Simulation summary

Crystal; Case; Theory; Remark; Result
hydroxylated α-Al2O3(0001), with 15.3 bridging OH per nm²; "Al atom (in CH3AlCl; bonded to C and Cl, and to 3 O of the surface) of the adsorbed product of the step O-H* + AlMe2Cl → O-AlMeCl* + CH4, coverage 0.73 per nm²"; PBEsol ΔSCF on r2SCAN+rVV10 geometries; "not checked against measurements; the product may have lower forms"; Al 2p3/2 core-electron binding energy shift (ΔCEBE) relative to Al attached to 2 C and Cl in an isolated (CH3)2AlCl molecule -2.75 eV
clean (110)-oriented NiAl surface; "surface Al atom (bonded to 6 Ni and 4 Al, and to C of the adsorbate; 0.1 Å below the adsorbate-free surface's top heavy atom; one of 2 alike) beside intact adsorbed C2H2, surface coverage 1.08 nm⁻²"; RPBE ΔSCF on r2SCAN+rVV10 geometries; its lab check passed, but had no case like this; XPS chemical shift of Al 2p3/2 from the substrate component -0.08 eV
bare RuAl(110); "surface Al atom (bonded to 6 Ru and 3 Al, and to Co of the adsorbate; level with the adsorbate-free surface's top heavy atom; one of 2 alike) beside intact adsorbed CoCp2, coverage 1.00 per nm²"; r2SCAN ΔSCF on r2SCAN+rVV10 geometries; "its lab check passed, but had no case like this; partly dissociated, with a bond stretched by over 18%; at best metastable, as a reacted form is lower"; "XPS chemical shift of Al 2p3/2 from the substrate component 0.45 eV; initial-state term of ΔEB(Al 2p3/2) relative to the substrate line 0.58 eV; final-state (screening) contribution to the Al 2p3/2 binding energy shift from the substrate line -0.13 eV"
clean (101̄0)-oriented AlN surface; "surface Al atom (bonded to 3 N, and to O of the adsorbate; 0.1 Å above the adsorbate-free surface's top heavy atom) beside the adsorbed product of the step MoO2Cl2 → MoO2Cl* + Cl*, surface coverage 1.08 nm⁻²"; HSE06 ΔSCF on r2SCAN+rVV10 geometries; "its lab check passed, but had no case like this; the product may have lower forms"; XPS chemical shift of Al 2p3/2 from the substrate component 0.85 eV